Calculated properties

With r2SCAN ΔSCF on r2SCAN+rVV10 geometries, we obtain for a Cl atom (bonded to Al of the surface; one of 2 alike) of reacted SiCl4 (split into Cl2Si (on O) and 2 × Cl (on Al)) on bare a-Al2O3 (at a coverage of 0.90/nm²) (remark: not checked against measurements; one small patch, and a learned potential made the glass; other products may be lower) an EB(Cl 2p3/2) − EB(Cl 2p3/2, Cl bonded to Si in SiCl4 gas) of -2.26 eV, a ΔBE_initial(Cl 2p3/2) vs. Cl bonded to Si in SiCl4(g) of -1.23 eV and a final-state relaxation contribution to the Cl 2p3/2 chemical shift from chlorine bonded to silicon in the free SiCl4 molecule of -1.03 eV.
With HSE06 on r2SCAN geometries, we obtain for an O atom (bonded to 3 Ga; 2.80 Å from the defect) at an O vacancy holding two H (charge +2; as one H on metal and a hydroxyl; the missing O was bonded to 2 Ga and 2 Zn; nearest metals Ga at 1.8 Å, Zn at 2.2 Å, Ga at 2.3 Å, Zn at 2.5 Å and Ga at 3.2 Å) in amorphous Ga-Zn-O with Ga:Zn = 5:1 (remark: such values missed their lab check; a learned potential made the glass) a ¹⁷O NMR quadrupolar coupling parameter C_Q of 6.62 MHz.
Calculations on a Ga atom (neighbours O at 1.87, 1.91, 1.95 and 2.01 Å; nearest metal Ga at 2.81 Å; 1.75 Å from the defect) with the most spin in its sphere at an O vacancy (charge +1; the missing O was bonded to 3 Ga; nearest metals Ga at 1.8 Å, Ga at 1.9 Å, Ga at 2.7 Å, Ga at 3.4 Å and Zn at 3.4 Å) in amorphous Ga-Zn-O with Ga:Zn = 2:1 with r2SCAN meta-GGA (remark: a learned potential made the glass; this form is never the stable one in HSE06) yield a s-orbital spin population in the atom's PAW sphere of 0.070 electrons, a p spin population ρp inside the atom's PAW sphere of 0.062 electrons and a local d spin magnetization in the PAW sphere of 0.009 electrons.
Calculations on an O atom (bonded to 1 In and 3 Zn at 1.91 to 2.18 Å) in amorphous In-Zn oxide (In:Zn = 1:1) (defect-free, quenched sample 3) with r2SCAN with semicore states (remark: such values missed their lab check; a learned potential made the glass) yield a ¹⁷O NMR quadrupolar coupling parameter C_Q of 1.90 MHz.
With HSE06//r2SCAN+rVV10, we obtain for the removal of one surface atom as NH3(g) on NH2/NH-terminated a-Si3N4 with 5.2 HF/nm² adsorbed (rearranged structure) (lateral cell area of 1.16 nm²) (remark: not checked against measurements; a rebuilt layer, which a real surface needn't reach; an upper bound; one patch of a glass that a learned potential made) an energy required for removal at the least strongly held site found, any ligands being taken from the surface of 0.28 eV.
With HSE06 on r2SCAN geometries, we obtain for an O atom (bonded to 2 In and 2 Zn; 3.03 Å from the defect) at an O vacancy holding one H (charge +1; as H on metal; the missing O was bonded to 3 In; nearest metals In at 2.1 Å, In at 2.2 Å, In at 2.9 Å, In at 3.5 Å and Zn at 3.6 Å) in amorphous In-Zn oxide (In:Zn = 1:5) (remark: such values missed their lab check; a learned potential made the glass) a ¹⁷O NMR quadrupolar coupling parameter C_Q of -0.75 MHz.
Calculations on a substitutional N impurity at the P site in gallium phosphide (GaP) with r2SCAN meta-GGA yield a Q_Bader(N), q = 0 of -1.50 e.
Calculations on H interstitial in 1:1:2 (In:Ga:Zn) amorphous In-Ga-Zn oxide (mean over 3 sites with 1 In + 1 Ga + 1 Zn around the hydroxyl's O, Fermi level at the conduction band minimum, against ½H2) with HSE06 hybrid DFT (remark: a learned potential made the glass; not checked against measurements) yield an E_form, charge state +1 of -0.63 eV.
With binary-encounter-Bethe (BEB) theory on Hartree-Fock orbitals with an ωB97M-V threshold, we obtain for gaseous ZnMe(OSiMe3) (name: methyl(trimethylsiloxo)zinc) (remark: not checked against measurements) a total electron ionization (EI) cross-section maximum of 19.1 Å² and an energy of the electron-impact ionisation cross-section maximum of 76 eV.
Calculations on an In atom (neighbours O at 2.03, 2.03, 2.07 and 2.29 Å; nearest metal Ga at 3.23 Å; 2.6 Å from the defect) at an O vacancy (charge +1; the missing O was bonded to 2 In and 1 Ga; nearest metals Ga at 1.9 Å, In at 2.2 Å, In at 2.6 Å, In at 3.5 Å and In at 3.7 Å) in amorphous phase of In-Ga-Zn-O with 3:1:1 cation stoichiometry with LAK on r2SCAN geometries (remark: not checked against measurements; a learned potential made the glass; it may ionize in a larger cell; the isotropic part lacks core polarization; this form is never the stable one in HSE06) yield an A_iso(¹¹⁵In) of 183 MHz, a smallest-magnitude principal value of the ¹¹⁵In hyperfine tensor of 182 MHz, a ¹¹⁵In hyperfine coupling tensor principal component (intermediate in magnitude) of 182 MHz and a ¹¹⁵In hyperfine interaction along the principal axis of strongest coupling of 185 MHz.
Calculations on two-step (AB) thermal ALD of Mo on single-crystal Mo(110), A = MoO2Cl2, B = HCHO (doses: 10 Pa for 2 s then 100 Pa for 10 s, with 5 s purges) with a mean-field microkinetic model on r2SCAN+rVV10//rev-vdW-DF2 (worse than guessing on published processes) (remark: this model missed its lab check; saturation is unsure, as dense layers rebuild the surface; no growth of Mo, with solid C favoured; that may be false, as this functional puts deposition too far uphill) yield a net Mo growth per cycle at 100 °C of 0.00 atoms/nm².
Calculations on Ba on Hf's site in monoclinic HfO2 in P21/c with HSE06 hybrid DFT (remark: a charge may not be stable; the host's gap may be too narrow) yield a charge-state transition level (0/−) referenced to the VBM of 1.21 eV and a charge-state transition level (0/−) under the CBM of 4.47 eV.
With RPBE//r2SCAN+rVV10, we obtain for the reaction N-H* + Ru(EtCp)2 → N-Ru(EtCp)* + EtCpH (Ru(EtCp)2 = bis(ethylcyclopentadienyl)ruthenium) on TiN(111) capped with a complete NH layer in place of the next N layer (lateral cell area: 0.93 nm²) (remark: r2SCAN+rVV10 missed its lab check on barriers; a structure isn't fully relaxed; crowded by its periodic images; the path was followed in a higher electronic state) a surface reaction barrier starting from the adsorbed state of 3.76 eV and an energy of the transition state with respect to the separated reactants of 4.20 eV.
With r2SCAN meta-GGA, we obtain for an O atom (bonded to 3 In and 1 Ga at 1.97 to 2.34 Å) in amorphous InGaZnO4 of low density (5.53 g/cm³) (defect-free, quenched sample 5) (remark: such values missed their lab check; a learned potential made the glass) a ¹⁷O NMR quadrupolar coupling parameter C_Q of 2.14 MHz and a quadrupolar asymmetry parameter ηQ of 0.74.
With DFT-LDA, we obtain for Ruddlesden-Popper Ca3Ti2O7 ((001) film at +2% biaxial strain, space group Cmc21) (remark: not checked against measurements) a deformation energy vs. the unstressed lattice of 86.1 meV per formula unit and an average in-plane normal stress (positive in tension) of 4.5 GPa.
Calculations on the reaction Hf* + 4 F* + 2 CH4(g) → Hf vacancy + HfF2(CH3)2(g) + 2 HF(g) at a top Hf atom (originally bonded to 6 F) on HfF4 (100) surface (lateral cell area of 1.52 nm²) with ωB97M-V//r2SCAN+rVV10 (remark: r2SCAN+rVV10 missed its lab check on which materials etch) yield an overall reaction energy, normalised to the number of atoms removed of 8.24 eV.
With rev-vdW-DF2//r2SCAN+rVV10, we obtain for the reaction O-[C4H12NSi]* + MoOF4 → O-MoOF3* + [C4H12NSi]F at a full inhibitor layer of bis(dimethylamino)dimethylsilane (bound by SiMe2(NMe2)2 + H* → SiC4H12N* + C2H7N; 2.1 per nm²), less one molecule per cell, on amorphous SiO2 surface bearing 4.1 OH groups per nm² (lateral cell area: 1.45 nm²) (remark: not checked against measurements; an unconfirmed saddle; one patch of a glass that a learned potential made; the reference layer relaxed to a lower form; the slab has a lower form) an energy of the transition state with respect to the separated reactants of 0.62 eV.
With B3LYP-D4/C-PCM, we obtain for the first transition state in the aqueous cleavage of the Si-H bond of Si(SiH3)(NH2)(OH)-H (a cluster model of silicon with nitrogen) by F⁻ (3 further explicit waters, etchant at 1 mol/L, associative path; at this point: Si-F forms) a distance between the central Si and the leaving H of 1.499 angstrom, a modulus of the imaginary frequency ωi of 123 cm-1, a d(Si–F) of the forming bond of 2.447 angstrom and an angle θ between the incipient bond and the bond to the leaving group (LG) of 174 degrees.
Calculations on the reaction Hf(NEtMe)4 → C12H31HfN4* + H* (by C-H scission; Hf(NEtMe)4 = tetrakis(ethylmethylamido)hafnium) at a full inhibitor layer of pyridine (bound by pyridine → pyridine*; 2.5 per nm²) on clean Ru(0001) (cell footprint 1.57 nm², gas pressure set to 10 Pa) with transition-state theory on optB88-vdW//r2SCAN+rVV10 (remark: not checked against measurements; the inhibitors move aside, over an unknown barrier; with estimated vibrations) yield an activation energy for reaction out of the adsorbed state from the Arrhenius equation at 250 °C of 0.27 eV, a log10 of the forward rate constant from the adsorbed state (s⁻¹) at 250 °C of 7.1, a log10 of the rate constant of the reverse reaction in s⁻¹ at 250 °C of 8.7 and a log10 of the fraction of impinging molecules that react at 250 °C of -7.2.
With HSE06 hybrid DFT, we obtain for a substitutional Na impurity at the B site in c-boron phosphide (atoms exchanged with reservoirs of the pure elements) (remark: not checked against measurements) a charge-state +2 formation energy (EF at the VB maximum) of 6.20 eV, a charge-state +1 formation energy (EF at the VB maximum) of 6.25 eV, a charge-state -1 formation energy (EF at the VB maximum) of 8.14 eV and a charge-state -2 formation energy (EF at the VB maximum) of 9.91 eV.
Calculations on a Ni interstitial in silicon (Si) (atoms exchanged with reservoirs of the pure elements) with r2SCAN with HSE06 band edges (remark: a lower state may be missing) yield a defect formation energy E^f for a mid-gap Fermi level of 0.76 eV and a ground-state defect charge for EF − EV = Eg/2 of 0.00 e.
With ωB97M-V//ωB97X-D3(BJ), we obtain for the gas-phase dissociative electron attachment e⁻ + SiPh(OMe)3 → Si(OMe)3⁻ + Ph (remark: not checked against measurements) a thermodynamic threshold energy at 0 K of 3.15 eV.
Calculations on a substitutional Gd impurity at the Si site in zinc-blende GeSi in F-43m (μ_Gd − μ_Gd(elemental) = 0 eV, μ_Si − μ_Si(elemental) = 0 eV) with r2SCAN with HSE06 band edges (remark: not converged with the cell's size; the guest's 4f shell is frozen; not checked against measurements) yield a charge-state +1 formation energy (EF at the VB maximum) of 1.48 eV, a charge-state 0 formation energy (EF at the VB maximum) of 1.86 eV, a charge-state -1 formation energy (EF at the VB maximum) of 2.36 eV and a defect formation energy E^f for a mid-gap Fermi level of 1.81 eV.
Calculations on a Pca2_1 ZrO2 (100) slab in vacuum (6 cation layers) (polar axis: c, adsorbed NH3: 2 per face, cell area: 26 Å²) with PBEsol on r2SCAN+rVV10 geometries (remark: not checked against measurements; sensitive to the arrangement of H) yield a magnitude of the vacuum-level offset between the two faces of 0.00 eV.